Calculated properties

## O vacancy in an Mo(110)-electrode stack of (010) m-HfO2 holding 5.6 more O per nm², in m-HfO2, 4.3 Å from the outermost atomic plane of the electrode at interface 2, coordinated by 4 Hf, 9.4×10¹³ cm⁻²
hybrid DFT (HSE06) results
remark: one site in one model; only metastable here
minimum Hf–Hf separation across the vacancy: 3.36 angstrom

## splitting of chemisorbed CHCHCHCHCH into adsorbed CHCHCCHCH and a hydrogen adatom on Si-terminated NiSi2(111)
RPBE//rev-vdW-DF2 results
E_a from the adsorbed reactant: 1.14 eV

## a-In–Ga–Zn–O with cation ratio In:Ga:Zn = 10:1:1, O atom (bonded to 2 In and 2 Ga; to 1 In and 2 Ga without the defect; 3.89 Å from the defect) at interstitial H (charge -1; as a hydroxyl; nearest metals In at 2.6 Å, Ga at 2.6 Å, Ga at 2.8 Å, In at 2.8 Å and In at 3.1 Å)
DFT (r2SCAN) results
remark: not checked against measurements; a learned potential made the glass; it may ionize in a larger cell; metals trap two of the electrons, and in HSE06 such forms are almost never as stable as charge +1; includes a lasting rearrangement of the glass; without the cell's charged background, about 0.2 eV higher per unit of positive charge; with the core hole its sign may differ
ΔE_B(O 1s, initial state) with respect to the pristine-film O average: 0.25 eV
initial-state oxygen 1s core-electron binding energy minus that of the same atom without the defect: 0.25 eV

## vapor-phase conversion of WCl5 and Si2H6 into WHCl4 and SiH3SiH2Cl by exchange of ligands
r2SCAN-D4//ωB97X-D3(BJ) results
remark: not checked against measurements; strong spin-orbit coupling is left out
enthalpy of reaction at 298 K: 7.7 kJ mol⁻¹

## bare (110)-oriented molybdenum surface, C atom (in C6H18N3Ti; bonded to 3 H and N; C-N 1.46 Å; one of 5 alike) of the adsorbed product of the step Ti(NMe2)4 → Ti(NMe2)3* + NMe2*, coverage 0.89 × 10¹⁴ cm⁻²
r2SCAN ΔSCF on r2SCAN+rVV10 geometries results
remark: its lab check passed, but had no case like this; the product may have lower forms
Fermi-referenced C 1s XPS binding energy calibrated to a single measured peak: 285.68 eV

## an isolated pair of neutral Sb and Lu atoms, lowest electronic state found, relative to the separate atoms
scalar-relativistic MP2 results
remark: not checked against measurements
interaction energy at a separation of 1.8 Å: 8.676 eV
interaction energy at a separation of 2 Å: 2.116 eV
interaction energy at a separation of 2.2 Å: -0.989 eV
interaction energy at a separation of 2.4 Å: -2.204 eV

## zinc-blende SiGe (F-43m), B on Ge's site next to interstitial O, an ordered alloy, charge -1, atom: B with 1 O at 1.41 Å and 3 Si at 2.09 Å, part of the defect
r2SCAN ΔSCF results
remark: such values missed their lab check, which had only other elements; one k-point can split like atoms by about 0.3 eV
B 1s core-level binding energy shift relative to substitutional B on the Ge site in charge state -1: 0.81 eV
initial-state contribution to the B 1s core-level shift relative to substitutional B on the Ge site in charge state -1: 0.40 eV
final-state contribution to the B 1s core-level shift relative to B on the Ge site in charge state -1: 0.41 eV

## Pca2_1 HfO2:(Al,Ti) with 6.25% Al and 3.12% Ti on the cation sublattice and 1.56% charge-compensating V_O on the O sublattice, zero pressure, single Hf29Al2TiO63 SQS realization, lowest switching path found with all atoms free to move independently, 32 f.u.
DFT (r2SCAN) results
remark: not checked against measurements; the saddle is unconfirmed
ferroelectric switching barrier: 30.4 meV per formula unit

## zinc-blende boron arsenide, N interstitial (N_{i}), charge state -1
hybrid DFT (HSE06) results
remark: from a small supercell, whose images affect the defect strongly; rough, as an atom is too loosely held to be harmonic; rough, as it relaxed to another structure than r2SCAN's; that move may be an artifact of one k-point; rough, as its distortion may be an artifact of one k-point
on-site spring constant k_min of nitrogen in the most compliant direction: 1.7 eV/Å²
on-site force constant of N along the intermediate principal axis: 13.4 eV/Å²
on-site IFC of N (stiffest axis): 66.8 eV/Å²

## AlN(0001), with NH2 on three in four of the top Al atoms and NH3 on the rest, reaction N-H* + MoO2(acac)2 → N-MoO(OH)(acac)2* (MoO2(acac)2 = bis(acetylacetonato)dioxomolybdenum), 1.00 nm² cell, gas at 10 Pa
transition-state theory on r2SCAN+rVV10 results
remark: this method missed its lab check on sticking probabilities; a higher saddle may lie on the way; crowded by its periodic images; other bonds change too; the polar slab has an unscreened field; the product can fall back, so it assumes a further step that takes 1 s; with estimated vibrations
log10(net TOF / s⁻¹) at 150 °C, without competing reactions: -10.1
log10(net TOF / s⁻¹) at 250 °C, without competing reactions: -11.5
log10(net TOF / s⁻¹) at 350 °C, without competing reactions: -12.4
log10(net TOF / s⁻¹) at 450 °C, without competing reactions: -13.0

## Ti on Hf's site in a stack of amorphous HfO2 and amorphous SiO2 between TiN(001) electrodes with 1.7 more O per nm², 2.1 Å from the electrode surface plane at interface 1 (a-HfO2), coordinated by 1 N + 6 O, 8.6×10¹³ cm⁻²
DFT-PBEsol results
remark: one site in one model
ΔN_Bader of the electrode due to the defect (positive for electrons gained): -0.17
QTAIM atomic charge of Ti: 2.04 e

## wurtzite-structure Al0.67Sc0.33N with 8.33% of its cation sites occupied by Ga, (0001) film, +2% biaxial strain, one Al28Sc16Ga4N48 SQS
HSE06 on r2SCAN+rVV10 geometries results
remark: this method missed its lab check
calculated band-gap energy (counting any defect levels): 4.05 eV

## formation of SiH3(CH3) and Si(OH)(NH2)3 from Si(NH2)3(CH2SiH3) and H2O in aqueous solution, undissociated species, c = 1 mol/L, pure H2O as implicit solvent only
LC-ωPBE-D3(BJ)/SMD//B3LYP-D4 results
remark: checked against only a few measurements
reaction free energy at 25 °C: -95.4 kJ mol⁻¹

## gas-phase encounter complex of MoCl5 and SiF(OSiH3)3 leading to MoCl4F and SiCl(OSiH3)3, doublet; second reactant: a molecular model of a fluoride; surface modeled: silica
PW6B95-D3(BJ)//ωB97X-D3(BJ) results
remark: not checked against measurements
H − H(separated reactants) at 298 K: -43.0 kJ mol⁻¹

## monoclinic hafnia (P21/c), vanadium interstitial migration, path: the lowest for long-range travel along one line, charge +2
hybrid DFT (HSE06) results
remark: a rival form or path lies close; the supercell may bias an open shell's anisotropy; not checked against measurements
lowest principal component of the activation elastic dipole tensor, transition state minus the orientation average of the ground state (positive if the crystal expands): 2.5 eV
ΔP_2 (ΔP_1 ≤ ΔP_2 ≤ ΔP_3), principal values of the saddle-point elastic dipole minus the orientation-averaged ground-state dipole, positive = expansive: 7.5 eV
largest principal value of the saddle-point elastic dipole tensor relative to the orientationally averaged ground-state dipole tensor (positive for lattice expansion): 26.4 eV

## CHF3 adsorbed on the clean Co(0001) surface, molecular adsorption, coverage 1.19 nm⁻²
r2SCAN+rVV10 results
surface deformation energy: 0.00 eV
deformation energy of the adsorbate: 0.00 eV
interaction energy of the deformed adsorbate and surface: -0.24 eV
non-local van der Waals contribution to the adsorption energy: -0.17 eV
ΔZPVE upon adsorption: 0.01 eV
harmonic wavenumber of the highest-frequency adsorbate mode: 3074 cm⁻¹

## monoclinic (P21/c) HfO2 with N on 6.25% of the anion sites and compensating vacancies on 3.12% of the O sites, stress-free, Hf32O58N4 cell
r2SCAN+rVV10 results
Z*(Hf), mean: 5.06 e
Z*(O), mean: -2.58 e
Z*(N), mean: -3.11 e

## fluorinated silicate glass (SiOF) containing 7 at.% F (Si36F8O68 cell), one HCl molecule, most favorable site in one cell, center to nearest glass atom 3.05 Å before insertion, shortest contact after insertion 2.02 Å for H–O
r2SCAN on r2SCAN+rVV10 geometries results
remark: not checked against measurements; the glass is a bond-switching model
incorporation energy E_inc (free-gas reference, negative means bound): -0.16 eV

## tetragonal tin monophosphide
r2SCAN + Boltzmann transport with electron-phonon scattering results
remark: this method missed its lab check
a-axis phonon-limited resistivity at 295 K: 5.99 uOhm cm
phonon-limited electrical resistivity along c at 295 K: 47.1 uOhm cm
resistivity due to phonon scattering at T = 295 K (1/σ_avg, with σ averaged over directions): 8.45 uOhm cm
EMFP at 295 K (ρλ product / phonon-limited resistivity): 15.0 nm

## clean TiN(100), reaction [CH3O]* + Ru(PhEt)(Et-chd) → [CH3O]Ru(PhEt)* + Et-chd (Ru(PhEt)(Et-chd) = (1-ethyl-1,4-cyclohexadiene)(ethylbenzene)ruthenium) at a full inhibitor layer of trimethoxy(propyl)silane (bound by Si(nPr)(OMe)3 → SiC5H13O2* + CH3O*; 1.7 per nm²), 1.78 nm² supercell
rev-vdW-DF2//r2SCAN+rVV10 results
remark: not checked against measurements; a spectator ligand has slipped on or left its metal; from a constrained structure, not a true saddle; its electronic state is in doubt
activation barrier from the adsorbed state: 2.57 eV

## zinc-blende boron phosphide (F-43m), Mo interstitial (Mo_{i})
DD-RSH-CAM results
remark: a lower state may be missing; this method missed its lab check
lowest thermodynamically stable charge state: 0.00 e

## a-In–Ga–Zn–O with cation ratio In:Ga:Zn = 2:2:1, 28 In atoms, defect-free quenched configuration #1
HSE06 on r2SCAN geometries results
remark: such values missed their lab check, which had only other elements; a learned potential made the glass
mean absolute ¹¹⁵In quadrupolar coupling constant C_Q over all sites: 207 MHz
mean absolute value of C_Q (e²qQ/h) for ¹¹⁵In in the 12 InO5 polyhedra: 220 MHz
mean absolute value of C_Q (e²qQ/h) for ¹¹⁵In in the 15 InO6 polyhedra: 190 MHz

## gas-phase dissociation ScMe2(OH) → ScMe2 + OH
r2SCAN-D4//ωB97X-D3(BJ) results
remark: not checked against measurements
bond dissociation energy (BDE) at 0 K: 5.36 eV

## single gas-phase pair of neutral Sc and Mn atoms, lowest-lying state found, classical elastic scattering, repulsive part of the interaction, Mn initially at rest, vs. Sc lab kinetic energy
scalar-relativistic r2SCAN results
remark: not checked against measurements
S_n at 182 eV: 259 eV Å²
S_n at 545 eV: 482 eV Å²
S_n at 1818 eV: 881 eV Å²
S_n at 5455 eV: 1290 eV Å²

## MAX-phase Mo2GaC, after r2SCAN structural relaxation
PBEsol + Boltzmann transport with a constant relaxation time results
remark: the same calculation in r2SCAN missed its lab check on Hall coefficients for a constant mean free path; the mean Hall coefficient's sign depends on the scattering that is assumed; so anisotropic that a polycrystal's value can lie far from the mean
ordinary R_H (B ∥ a, B → 0, 295 K): -0.574 ×10⁻¹⁰ m³/C
ordinary weak-field Hall coefficient at 295 K with the field along the c axis (negative for electron-like carriers): 0.729 ×10⁻¹⁰ m³/C
directional mean of the ordinary Hall coefficient for ω_cτ ≪ 1 at 295 K (R_H < 0 for electrons): -0.140 ×10⁻¹⁰ m³/C

## F on O's site in amorphous In-Ga oxide (In:Ga = 2:1), at an O site originally bonded to Ga at 1.85 Å, In at 2.17 Å, In at 2.18 Å, Ga at 2.23 Å
hybrid DFT (HSE06) results
remark: a learned potential made the glass; not checked against measurements; one site in one model
ΔE for filling V_O with ½F2 (q = 0 → +1, E_F = E_CBM, negative if favorable): -4.46 eV
ΔE for filling V_O with ½F2 (q = +2 → +1, E_F = E_CBM, negative if favorable): -3.78 eV

## gas-phase reaction SiH3N(C(CH3)(NCH3))(CH3) → HMe-amd + SiH2, HMe-amd: N,N'-dimethylacetamidine
optB88-vdW//PBE0-D3(BJ) results
remark: the same calculation in ωB97M-V missed its lab check on main-group barriers; the saddle lies below the separated products
activation enthalpy at 298 K (one step): 121.7 kJ mol⁻¹

## a free-standing (01-11) film of 6 cation layers cut from hexagonal (P-3m1) La2O3, indexed on a 3.9 × 3.9 × 6.1 Å cell, 2×1 cell, with 3 H2O taken up on each face per 55 Å² cell
PBEsol on r2SCAN+rVV10 geometries results
remark: not checked against measurements
energy relative to the bulk hexagonal (P-3m1) phase and free H2O at 0 K: -101.7 meV per cation

## MoCl5 adsorbed on clean cubic TaN(100) (distorted), molecular adsorption, coverage 0.65 nm⁻²
r2SCAN+rVV10 results
remark: the thin slab distorts; the surface is metastable, as it has a lower form
adsorbate net charge from Bader analysis: -1.62 e
ΔΦ: 1.50 eV
size of the Hirshfeld-partitioned spin moment on the adsorbed species: 0.81 Bohr magnetons

## gaseous aluminium monochloride (AlCl), Al atom (bonded to Cl), molecule in isolation
HSE06 ΔSCF on r2SCAN+rVV10 geometries results
remark: its lab check passed, but lacked some of these elements; its calibration, in a metal, may not carry over
Al 2p3/2 BE (vs. E_vac, one-point calibration to experiment): 81.97 eV

## amorphous oxide of In and Zn in the atomic ratio 1:5, Zn atom (with a share of the trapped electrons; neighbours O at 2.04, 2.05 and 2.08 Å; nearest metal Zn at 2.70 Å; 1.51 Å from the defect) at an O vacancy (charge 0; the missing O was bonded to 4 Zn; nearest metals Zn at 1.5 Å, Zn at 1.8 Å, Zn at 2.0 Å, Zn at 2.4 Å and Zn at 3.2 Å)
DFT (r2SCAN) results
remark: not checked against measurements; a learned potential made the glass; with the core hole its sign may differ
ΔE_B(Zn 1s, initial state) with respect to the pristine-film Zn average: 0.88 eV
initial-state zinc 1s core-electron binding energy minus that of the same atom without the defect: 0.88 eV

## wurtzite AlN with Hf on 12.5% of the cation sites and compensating vacancies on 4.17% of the cation sites, stress-free, one quasi-random Al40Hf6N48 cell, uniform polarization reversal through the layered hexagonal structure
HSE06 on r2SCAN+rVV10 geometries results
calculated band-gap energy (at the transition state): 3.69 eV